Calculated properties

Q: What does r²SCAN ΔSCF on r²SCAN+rVV10 geometries give for a surface Ga atom (bonded to 5 O; 4.4 Å below the adsorbate-free surface's top heavy atom) beside reacted GaCl3 (split into Cl2Ga (on O) and Cl (on Zn)) on InGaZnO₄ (amorphous, 6.9 surface OH per nm²) (adsorbed at a surface density of 0.86 × 10¹⁴ per cm²) (remark: its lab check passed, but had no case like this; one small patch, and a learned potential made the glass; the surface is metastable, as it has a lower form; other products may be lower)?
A: The Ga 2p3/2 relative binding energy (substrate line set to zero) is 0.18 eV, the Ga 2p3/2 CLS in the initial-state approximation, relative to the substrate peak is 0.05 eV and the final-state (screening) contribution to the Ga 2p3/2 binding energy shift from the substrate line is 0.13 eV.